Calculated properties

formula & space group & method & formation energy [eV/atom] \\
\hline
HNTh & Pnma & r²SCANh & -1.42 \\